Calculated properties

Q: What does r²SCAN give for Mg3TiTa3N8 [No. 166]?
A: The real permittivity ε′ at 633 nm is 8.1 and the dielectric loss factor ε″ at 633 nm wavelength is 0.40.

Q: What does r²SCAN+rVV10 give for CsAsH [No. 12]?
A: The electron effective mass me* at 32° to [101] is 0.42 m_e, the electron effective mass along [010] is 0.82 m_e and the electron effective mass me* at 13° to [10−1] is 2.2 m_e.

Q: What does r²SCAN+rVV10 shifted to the HSE06 gap give for CsIn4Br5 [No. 139]?
A: The calculated optical absorption onset relative to Eg is 0.02 eV, the direct absorption onset at α = 10 μm⁻¹ is 3.09 eV, the α at 589 nm (direct transitions only) is 0.00 per μm and the ideal solar conversion efficiency of a 0.5 micron thick PV cell without phonon-assisted absorption is 17.0 %.

Q: What does r²SCAN give for Li4CrSbPo2O12 [No. 1]?
A: The Cr 3d orbital occupancy per atom is 3.9, the centre of gravity of the occupied Cr 3d states with respect to the top of the valence band is -4.64 eV, the Sb 5s orbital occupancy per atom is 0.7, the centre of gravity of the occupied Sb 5s states with respect to the top of the valence band is -8.16 eV, the Sb 5p orbital occupancy per atom is 1.1 and the centre of gravity of the occupied Sb 5p states with respect to the top of the valence band is -4.94 eV.